Computed values

1. amorphous oxide with a metal composition of In:Ga:Zn = 2:3:1, O atom (bonded to 1 In and 2 Ga; 2.77 Å from the defect) at an O vacancy with one H 6.0 Å away (charge -1; as H on metal; the missing O was bonded to 1 In and 2 Ga; the metals nearest to the vacant site are In at 2.0 Å, Zn at 2.3 Å, Ga at 2.5 Å, Ga at 3.0 Å and In at 3.1 Å): HSE06 on r2SCAN geometries (remark: such values missed their lab check; a learned potential made the glass; it may ionize in a larger cell; metals trap two of the electrons, and in HSE06 such forms are almost never as stable as charge +1) ¹⁷O NMR quadrupolar coupling parameter C_Q 5.28 MHz
2. non-crystalline Ga-Zn oxide of metal composition Ga:Zn = 1:5, O atom (bonded to 2 Ga and 1 Zn; 3.95 Å from the defect) at interstitial H (charge -1; as H on metal; nearest metals Zn at 1.6 Å, Zn at 1.7 Å, Zn at 2.8 Å, Zn at 3.1 Å and Zn at 3.2 Å): r²SCAN (remark: such values missed their lab check; a learned potential made the glass; usually not the lowest form at this charge; includes a lasting rearrangement of the glass) ¹⁷O NMR quadrupolar coupling parameter C_Q 4.40 MHz, EFG asymmetry parameter η 0.69
3. amorphous oxide with a metal composition of In:Ga:Zn = 1:2:1, O atom (bonded to 2 Ga and 1 Zn at 1.84 to 1.97 Å), defect-free, quenched sample 6: LAK on r2SCAN geometries (remark: such values missed their lab check; a learned potential made the glass) ¹⁷O NMR quadrupolar coupling parameter C_Q 4.79 MHz
4. amorphous oxide with a metal composition of In:Ga:Zn = 4:2:3, O atom (bonded to 1 In and 2 Zn; to 2 In and 2 Zn without the defect; 2.71 Å from the defect) at an O vacancy with one H 3.5 Å away (charge -1; as H on metal; the missing O was bonded to 3 In and 1 Zn; the metals nearest to the vacant site are In at 1.9 Å, In at 2.2 Å, In at 2.2 Å, In at 2.4 Å and Zn at 2.9 Å): HSE06 on r2SCAN geometries (remark: such values missed their lab check; a learned potential made the glass; it may ionize in a larger cell; metals trap two of the electrons, and in HSE06 such forms are almost never as stable as charge +1) ¹⁷O NMR quadrupolar coupling parameter C_Q 4.01 MHz
5. a-InGaZnO4, O atom (bonded to 1 In, 1 Ga and 1 Zn; 3.81 Å from the defect) at an O vacancy with one H 2.7 Å away (charge -1; as H on metal; the missing O was bonded to 1 In and 3 Zn; the metals nearest to the vacant site are In at 1.4 Å, Zn at 2.2 Å, Zn at 2.4 Å, Zn at 3.0 Å and In at 3.2 Å): r²SCAN (remark: such values missed their lab check; a learned potential made the glass; metals trap two of the electrons, and in HSE06 such forms are almost never as stable as charge +1; includes a lasting rearrangement of the glass; the sign means little, as η is near 1) ¹⁷O NMR quadrupolar coupling parameter C_Q 4.25 MHz, EFG asymmetry parameter η 0.98
6. non-crystalline In-Zn oxide of metal composition In:Zn = 2:1, O atom (bonded to 4 In at 2.08 to 2.33 Å), defect-free, quenched sample 4: r2SCAN with semicore states (remark: such values missed their lab check; a learned potential made the glass) ¹⁷O NMR quadrupolar coupling parameter C_Q 1.79 MHz
7. amorphous In-Ga oxide (In:Ga = 2:1), O atom (bonded to 4 In at 2.13 to 2.23 Å), defect-free, quenched sample 8: r2SCAN with semicore states (remark: such values missed their lab check; a learned potential made the glass) ¹⁷O NMR quadrupolar coupling parameter C_Q -1.55 MHz
8. amorphous oxide with a metal composition of In:Ga:Zn = 3:2:1, O atom (bonded to 1 In, 1 Ga and 2 Zn; to 1 Ga and 2 Zn without the defect; 2.85 Å from the defect) at an O vacancy holding one H (charge -1; as H on metal; the missing O was bonded to 1 In, 1 Ga and 1 Zn; nearest metals In at 1.7 Å, Ga at 1.8 Å, Ga at 2.7 Å, Ga at 3.1 Å and In at 3.7 Å): HSE06 on r2SCAN geometries (remark: such values missed their lab check; a learned potential made the glass; metals trap two of the electrons, and in HSE06 such forms are almost never as stable as charge +1; includes a lasting rearrangement of the glass) ¹⁷O NMR quadrupolar coupling parameter C_Q -1.43 MHz